a Si dangling bond (backed by three N) near the interface of SiO2 on Si3N4 (model 2) (5.4 Å into the amorphous Si3N4 from interface 1) was studied in DFT-HSE06 (remark: one site in one model; the defect moves or rebonds away from this site; this method missed its lab check), where its thermodynamic transition level ε(+1/-1) relative to the valence band maximum of amorphous Si₃N₄ equals 1.55 eV.